Zr(NEtMe)4 adsorbed on bare monoclinic ZrO2(-111), non-dissociative adsorption, θ = 0.75 nm⁻²
functional: rev-vdW-DF2//r2SCAN+rVV10
remark: not checked against measurements
adsorbate binding energy Eb (more negative = stronger binding): -2.97 eV

SiH(NMe2)3 adsorbed on α-cristobalite SiO2(101) with 2.4 OSiMe3 and 2.4 OH per nm², non-dissociative adsorption, θ = 0.61 nm⁻²
functional: RPBE-D3//r2SCAN+rVV10
remark: not checked against measurements; distant slab atoms move, so it may depend on the cell's size; one of several forms of this termination
adsorbate binding energy Eb (more negative = stronger binding): -0.62 eV

MoF6 on fluorinated r-TiO2(110) with terminal and bridging F densities of 5.2 and 5.2 nm⁻², non-dissociative adsorption, θ = 0.87 nm⁻²
functional: rev-vdW-DF2//r2SCAN+rVV10
remark: not checked against measurements; depends on the slab's thickness; the surface is metastable, as it has a lower form
adsorbate binding energy Eb (more negative = stronger binding): -0.20 eV

HCHO adsorbed on the Pt (111) facet
functional: r2SCAN+rVV10//rev-vdW-DF2
remark: the same calculation in rev-vdW-DF2 missed its lab check
adsorption energy ΔE_ads (exothermic negative): -1.04 eV
formation energy relative to CH4(g), H2O(g) and H2(g): 1.57 eV

NEt3 adsorbed on bare θ-TaN(0001), ending in Ta, non-dissociative adsorption, θ = 1.12 nm⁻²
functional: rev-vdW-DF2
remark: the same calculation in r2SCAN+rVV10 missed its lab check; the surface is metastable, as it has a lower form
adsorbate binding energy Eb (more negative = stronger binding): -1.01 eV

RuCp2 adsorbed on bare InP(110), coverage 0.68 per nm², intact
functional: ωB97M-V//r2SCAN+rVV10
remark: the same calculation in r2SCAN+rVV10 missed its lab check
adsorbate binding energy Eb (more negative = stronger binding): -0.86 eV

SiH2Cl2 on Si-terminated C54 TiSi2(111) with 10.3 preadsorbed Cl atoms per nm², cell cross-section 1.36 nm^2
functional: optB88-vdW//rev-vdW-DF2
remark: the same calculation in rev-vdW-DF2 missed its lab check on clean surfaces; the surface itself rearranges; the layer rearranges into a lower form than its reference; an adsorbed state may be short-lived; the layer has a lower arrangement that the search missed; may include a further rebuilding of the surface
adsorption energy ΔE_ads (exothermic negative): -0.39 eV

hexafluoroacetylacetone (enol) adsorbed on bare Si(100), with buckled dimers (p(2×2)), non-dissociative adsorption, θ = 0.85 nm⁻²
functional: HSE06-D3//r2SCAN+rVV10
remark: the same calculation in r2SCAN+rVV10 missed its lab check
adsorbate binding energy Eb (more negative = stronger binding): -3.09 eV

CpH adsorbed on Mo/N-terminated β-Mo2N(001)
functional: r2SCAN+rVV10//rev-vdW-DF2
remark: the same calculation in rev-vdW-DF2 missed its lab check
adsorption energy ΔE_ads (exothermic negative): -2.99 eV
ΔE_form (ref. CH4(g) and H2(g)): 3.77 eV

SiMe3(NHSiMe3) adsorbed on bare TiN(100), non-dissociative adsorption, θ = 0.86 nm⁻²
functional: rev-vdW-DF2
remark: the same calculation in r2SCAN+rVV10 missed its lab check
adsorbate binding energy Eb (more negative = stronger binding): -0.78 eV

HCl on the mixed aluminum/rhodium-terminated RhAl (110) surface
functional: RPBE//rev-vdW-DF2
remark: the same calculation in rev-vdW-DF2 missed its lab check; some starts fell apart, so it may be short-lived
adsorption energy ΔE_ads (exothermic negative): 0.01 eV

HCOOH adsorbed on the Mo(110) surface at an ethylbenzene precoverage of 1.7 nm⁻², 1.75 nm² cell, PhEt: ethylbenzene
functional: rev-vdW-DF2
remark: this method missed its lab check on clean surfaces; the search may have missed a lower arrangement of the layer
adsorption energy ΔE_ads (exothermic negative): -1.71 eV

Hf(OtBu)4 adsorbed on β-Si3N4(0001) with 6.0 F and 6.0 NH per nm², non-dissociative adsorption, θ = 0.67 nm⁻²
functional: ωB97M-V//r2SCAN+rVV10
remark: not checked against measurements
adsorbate binding energy Eb (more negative = stronger binding): -0.92 eV

AlI3 on the mixed aluminum/cobalt-terminated CoAl (110) surface
functional: optB88-vdW//rev-vdW-DF2
remark: the same calculation in rev-vdW-DF2 missed its lab check; an adsorbate has partly split
adsorption energy ΔE_ads (exothermic negative): -3.36 eV
reaction energy of formation from solid aluminum, gaseous HI and gaseous H2: -6.31 eV

NbCp(CO)4 adsorbed on Si-terminated NbSi2(10-12)
functional: optB88-vdW//rev-vdW-DF2
remark: the same calculation in rev-vdW-DF2 missed its lab check; some starts fell apart, so it may be short-lived
adsorption energy ΔE_ads (exothermic negative): -1.50 eV
formation energy relative to Nb(s), CH4(g), H2O(g) and H2(g): 10.96 eV

HCHO on the mixed cobalt/silicon-terminated CoSi2 (110) surface
functional: r2SCAN+rVV10//rev-vdW-DF2
remark: the same calculation in rev-vdW-DF2 missed its lab check
adsorption energy ΔE_ads (exothermic negative): -2.18 eV
formation energy relative to CH4(g), H2O(g) and H2(g): 0.43 eV